Simulation summary

Q: What does DFT-PBEsol give for rock-salt TaC (space group Fm$\bar{3}$m)?
A: The λ is 0.768 and the electron mean free path at 300 K is 4.706 nm.
When it is measured, the electron–phonon coupling constant is 0.62.